{"compound": "AlH(CH3)2* → Al(CH3)2* + H* on Al-precovered Al/Ir-terminated IrAl(110) (3.9 Al/nm²)", "system": "1.02 nm² cell", "method": "r2SCAN+rVV10//rev-vdW-DF2", "remark": "the same calculation in rev-vdW-DF2 missed its lab check on clean surfaces' barriers; no saddle was found on the path", "energy of the proposed path's top above the separately adsorbed products [eV]": 1.38, "energy of the proposed path's top relative to the gas-phase reactant [eV]": -1.68}
{"compound": "PtSSe (Se-Pt-S from the bottom) on ZrS2 bilayer as its top layer slides from the AbC AcB into the AbC BaC stacking", "system": "sites lettered from the bottom, anions in capitals, strained to a common lattice", "method": "r2SCAN+rVV10", "remark": "not checked against measurements", "lattice constant [Å]": 3.640, "biaxial strain of the ZrS2 layer [%]": -1.01, "biaxial strain of the PtSSe (Se-Pt-S from the bottom) layer [%]": 0.92, "magnitude of the electrostatic potential step across a lone PtSSe layer on this lattice [V]": 0.736, "change in the electrostatic potential step (vacuum above minus below) [mV]": -106.1, "switchable 2D polarization (half the magnitude of the change in the vertical dipole per area) [pC/m]": 0.470}
{"compound": "HfO2", "space_group": "Pca21", "system": "La on Hf's site next to Ta on Hf's site, charge +1, spin 1/2, about C1 symmetry, nucleus: Hf with 7 O at 2.00 to 2.32 Å, 2.08 Å from the atom with the most spin", "method": "PBEsol on HSE06 geometries", "remark": "a lower, rearranged state exists; the electron may be partly the host's own", "net spin on the atom (in its Voronoi cell) [electrons]": -0.007}
{"compound": "antiparallel bilayer of CdI2-type ZnBr2 on GaSe midway between AbbA BaC and AbbA CbA stacking", "system": "sites lettered from the bottom, anions in capitals, strained to a common lattice", "method": "optB86b-vdW", "remark": "not checked against measurements", "electrostatic potential step (vacuum above minus below) [mV]": 67.2}
{"compound": "[TeO2(HO2)2(OH)2]²⁻(aq)", "system": "octahedral, singlet, ligand bound by 2 O, protonated at O ×2; ligand, in any protonation state: peroxide", "method": "B3LYP-D4/C-PCM with no outer waters", "highest harmonic wavenumber [cm-1]": 3749}
{"compound": "hydrogen-covered germanium (110) surface", "system": "reaction GeH3SiH3(g) + H* → SiH3* + GeH4(g) (exchange with a surface group; the two bonds swap partners) at a surface Ge atom, 1.36 nm² cell", "method": "r2SCAN+rVV10", "Si-Ge distance at the transition state (a bond that the reaction forms) [Å]": 2.90, "Ge-H distance at the transition state (a bond that the reaction forms) [Å]": 1.95, "Si-Ge distance at the transition state (a bond that the reaction breaks) [Å]": 2.73, "Ge-H distance at the transition state (a bond that the reaction breaks) [Å]": 2.27, "lower bound on the transition state's imaginary frequency [cm-1]": 950}
{"compound": "CH3CH2CH2N(CH3)CH3(ads) on Ni2Al3(10-11) with Al termination", "method": "optB88-vdW//rev-vdW-DF2", "remark": "the same calculation in rev-vdW-DF2 missed its lab check", "adsorption energy (negative if bound) [eV]": -1.21, "formation energy (against CH4(g), NH3(g) and H2(g)) [eV]": 2.61}
{"compound": "amorphous Ga-Zn oxide (Ga:Zn = 1:1)", "system": "Zn atom (neighbours O at 1.91, 1.94, 1.98 and 2.14 Å; nearest metal Ga at 2.76 Å; 2.2 Å from the defect) at interstitial H (charge +1; as a hydroxyl; nearest metals Zn at 2.2 Å, Zn at 2.5 Å, Ga at 2.7 Å, Zn at 2.7 Å and Ga at 2.8 Å)", "method": "HSE06 on r2SCAN geometries", "remark": "such values missed their lab check; a learned potential made the glass; includes a lasting rearrangement of the glass", "quadrupole coupling C_Q of ⁶⁷Zn [MHz]": 27.0, "field-gradient asymmetry η": 0.87}
{"compound": "(111) BaF2", "system": "reaction Ba* + 2 F* + 2 SiCl4(g) → Ba vacancy + BaCl2(g) + 2 SiFCl3(g) at a top Ba atom (originally bonded to 7 F), 1.48 nm² cell", "method": "HSE06-D3(BJ)//r2SCAN+rVV10", "remark": "r2SCAN+rVV10 missed its lab check on which materials etch", "overall reaction energy per atom removed [eV]": 4.39}
{"compound": "gas-phase dissociative electron attachment e⁻ + YPhCl2 → YCl2⁻ + Ph", "method": "PBE0-D3(BJ)//ωB97X-D3(BJ)", "remark": "not checked against measurements", "thermochemical threshold energy at 0 K [eV]": 1.96}
{"compound": "reaction Al(CH3CH(CH2)CH3)3* → Al(CH3CH(CH2)CH3)2* + CH3CH(CH2)CH3* on Al/Sc-terminated Al3Sc(111) precovered with 10.3 Sc per nm²", "system": "2.03 nm² cell", "method": "optB88-vdW//rev-vdW-DF2", "remark": "the same calculation in rev-vdW-DF2 missed its lab check on clean surfaces' barriers; the surface itself rearranges; no saddle was found on the path", "energy of the proposed path's top above the adsorbed reactant [eV]": 0.31, "energy of the proposed path's top relative to the gas-phase reactant [eV]": -2.97, "energy of the proposed path's top less that on the clean surface, both relative to the gas [eV]": -1.58}
{"compound": "*Al(CH3)Cl decomposition to *AlCl + *CH3 over the Al-terminated (110) facet of Al3Ta already covered by 9.3 C adatoms per nm²", "system": "1.4 nm² cell", "method": "r2SCAN+rVV10//rev-vdW-DF2", "remark": "the same calculation in rev-vdW-DF2 missed its lab check on clean surfaces' barriers; the surface itself rearranges; the layer rearranges into a higher form than its reference, and a lower one may exist; an adsorbed state may be short-lived; the layer has a lower arrangement that the search missed; the search may have missed a lower arrangement of the layer; may include a further rebuilding of the surface; only an estimate, as no saddle converged", "activation barrier from the adsorbed reactant [eV]": 0.28}
{"compound": "amorphous In-Ga-Zn oxide (In:Ga:Zn = 1:1:4)", "system": "O atom (bonded to 1 In, 1 Ga and 1 Zn; 2.99 Å from the defect) at an O vacancy holding one H (charge +1; as H on metal; the missing O was bonded to 1 In and 2 Zn; nearest metals Zn at 1.7 Å, Zn at 1.7 Å, Zn at 2.8 Å, In at 3.0 Å and In at 3.3 Å)", "method": "HSE06 on r2SCAN geometries", "remark": "such values missed their lab check; a learned potential made the glass; includes a lasting rearrangement of the glass", "quadrupole coupling C_Q of ¹⁷O [MHz]": 4.24}
{"compound": "hydroxylated In2O3 (bixbyite) (111), 3.4 bridging OH/nm^2", "system": "reaction O-H* + InMe2(OiPr) → O-InMe(OiPr)* + CH4 (first ligand exchange), 1.78 nm² cell", "method": "r2SCAN+rVV10", "zero-point correction to the activation barrier (from the adsorbed state) [eV]": -0.14, "zero-point correction to the transition-state energy (relative to the separated reactants) [eV]": -0.07, "zero-point correction to the adsorption energy before reaction [eV]": 0.07, "zero-point correction to the reaction energy (from the separated reactants to the separated products) [eV]": 0.00}
{"compound": "Cl/Ge(001)-(2×1)", "system": "reaction Ge2H6(g) + Cl* → GeH3* + GeH3Cl(g) (exchange with a surface group; the two bonds swap partners) at a surface Sn atom next to Ge, 2.56 nm² cell", "method": "r2SCAN+rVV10", "remark": "not checked against measurements; other bonds change too", "activation barrier (from the adsorbed state) [eV]": 1.65, "transition-state energy (relative to the separated reactants) [eV]": 1.32, "reverse barrier (from the adsorbed products) [eV]": 1.79, "overall barrier (largest rise from any state to a later one, desorption included) [eV]": 1.65}
{"compound": "Zn atom inserted into amorphous Zr2Al2O7", "system": "charge +2, mean over cells", "method": "DD-PBE0 on r2SCAN geometries", "remark": "not checked against measurements; a learned potential made the glass; a lower path may be missing", "barrier to migrate 10 Å from its lowest site [eV]": 2.38}